DFT results

RPBE predicts that diffusion of Ru within the plane of the Σ3 (112)/[1$\bar{1}$0] symmetric tilt GB of FCC Cu (remark: the same calculation in r2SCAN missed its lab check) has a Ru_Cu–V_Cu pair migration barrier along [1$\bar{1}$0] of 0.61 eV, a Ru_Cu–V_Cu pair migration barrier along [11$\bar{1}$] of 0.96 eV and an E$_m$ of the Ru interstitial/interstitialcy along [11$\bar{1}$] of 0.85 eV.